DFT results

vacancy-compensated Sr-doped Pca2₁ Hf₀.₅Zr₀.₅O₂, Sr on 6.25% of cation sites and vacancies on 3.12% of O sites, coherently strained (001) film, -2% biaxial, disorder represented by one Hf₁₅Zr₁₅Sr₂O₆₂ quasirandom cell, single ferroelectric domain, 1-axis long, 3-axis parallel to the fluorite-referenced polarization
functional: r2SCAN+rVV10
remark: not checked against measurements; functionals disagree widely
piezoelectric stress constant e33: -1.06 C/m²

Y,Ge-codoped polar orthorhombic (Pca2_1) ZrO₂ with Y on 6.25% and Ge on 3.12% of the cation sites and compensating vacancies on 1.56% of the O sites, cell and ions relaxed to zero stress, single Zr₂₉Y₂GeO₆₃ SQS cell, single-domain state, 1 along the long axis, 3 along P measured from the fluorite phase
functional: DFT (PBEsol)
remark: not checked against measurements; functionals disagree widely
piezoelectric stress constant e33: -1.20 C/m²

Al,Ce-codoped polar orthorhombic (Pca2_1) Hf₀.₅Zr₀.₅O₂ with Al on 6.25% and Ce on 3.12% of the cation sites and compensating vacancies on 1.56% of the O sites, cell and ions relaxed to zero stress, single Zr₁₅Hf₁₄Al₂CeO₆₃ SQS cell, single-domain state, 1 along the long axis, 3 along P measured from the fluorite phase
functional: DFT (r2SCAN)
remark: not checked against measurements
piezoelectric stress constant e33: -1.55 C/m²
piezoelectric stress constant e31: -1.70 C/m²
piezoelectric stress constant e32: -1.54 C/m²
piezoelectric stress constant e15: -0.26 C/m²
piezoelectric stress constant e24: 0.72 C/m²

polar orthorhombic (Pca21) ZrO2 with uncompensated vacancies on 1.56% of the O sites, (111) film at 0% biaxial strain, Zr32O63 cell, single domain, axis 1 the long one and 3 along the polarization as counted from fluorite
functional: DFT (PBEsol)
remark: not checked against measurements
piezoelectric stress constant e33: -1.73 C/m²
piezoelectric stress constant e31: -1.44 C/m²
piezoelectric stress constant e32: -1.76 C/m²
piezoelectric stress constant e15: -0.23 C/m²
piezoelectric stress constant e24: 0.77 C/m²

orthorhombic Pca2₁ ZrO₂, film orientation (001), biaxial strain +1%, domain state: single, tensor axes: 1 = long axis, 3 = P direction from the fluorite reference
functional: r2SCAN+rVV10
remark: not checked against measurements
piezoelectric stress constant e33: -1.98 C/m²
piezoelectric stress constant e31: -2.26 C/m²
piezoelectric stress constant e32: -2.01 C/m²
piezoelectric stress constant e15: -0.39 C/m²
piezoelectric stress constant e24: 0.66 C/m²

polar orthorhombic (Pca21) Hf0.5Zr0.5O2 with Be on 3.12% of the cation sites and compensating vacancies on 1.56% of the O sites, (001) film at +2% biaxial strain, one quasi-random Zr16Hf15BeO63 cell, single domain, axis 1 the long one and 3 along the polarization as counted from fluorite
functional: DFT (PBEsol)
remark: not checked against measurements
piezoelectric stress constant e33: -1.84 C/m²
piezoelectric stress constant e31: -2.53 C/m²
piezoelectric stress constant e32: -1.73 C/m²
piezoelectric stress constant e15: -0.47 C/m²
piezoelectric stress constant e24: 0.54 C/m²

Sr-Zr co-doped wurtzite GaN with 4.17% Sr and 4.17% Zr on the cation sites, zero stress, one Ga₄₄Sr₂Zr₂N₄₈ special quasirandom structure (SQS), single-domain
functional: DFT (PBEsol)
remark: not checked against measurements
piezoelectric stress constant e33: 0.95 C/m²
piezoelectric stress constant e31: -0.44 C/m²
piezoelectric stress constant e15: -0.31 C/m²
effective thin-film piezoelectric coefficient e31,f: -0.74 C/m²

polar orthorhombic (Pca21) HfO2 with Y on 6.25% of the cation sites, Gd on 6.25% of the cation sites and compensating vacancies on 3.12% of the O sites, stress-free, one quasi-random Hf28Y2Gd2O62 cell, single domain, axis 1 the long one and 3 along the polarization as counted from fluorite
functional: DFT (LDA)
remark: not checked against measurements
piezoelectric stress constant e33: -0.77 C/m²
piezoelectric stress constant e31: 0.39 C/m²
piezoelectric stress constant e32: -1.01 C/m²
piezoelectric stress constant e15: 0.39 C/m²
piezoelectric stress constant e24: 0.77 C/m²